DFT results

B3LYP-D4/C-PCM with no outer waters gives aqueous-phase [RuO₂(C₂O₄)(H₂O)] (trigonal bipyramidal, triplet, ligand bound by 2 carboxyl O; ligand, in any protonation state: oxalate) a shortest bond length from Ru to the ligand's carboxyl O of 1.935 Å, a longest bond length from Ru to the ligand's carboxyl O of 2.009 Å, a bond length from Ru to oxo of 1.699 Å and a bond length from Ru to water of 2.102 Å.